Simulation summary

crystal & system & method & remark & initial-state oxygen 1s core-electron binding energy minus its mean value in the film without defects [eV] & initial-state O 1s core-level shift (CLS) from the same atom's binding energy in the pristine structure [eV] \\
\hline
low-density a-InGaZnO$_4$ model with ρ = 5.24 g·cm⁻³ & O atom (bonded to 1 In, 1 Ga and 1 Zn; 3.02 Å from the defect) at an O vacancy holding one H (charge -1; as H on metal; the missing O was bonded to 1 Ga and 2 Zn; nearest metals Zn at 1.6 Å, Ga at 1.7 Å, Zn at 2.1 Å, Zn at 2.8 Å and Zn at 3.7 Å) & r2SCAN meta-GGA & not checked against measurements; a learned potential made the glass; it may ionize in a larger cell; metals trap two of the electrons, and in HSE06 such forms are almost never as stable as charge +1; without the cell's charged background, about 0.2 eV higher per unit of positive charge; with the core hole its sign may differ & -0.31 & -0.08 \\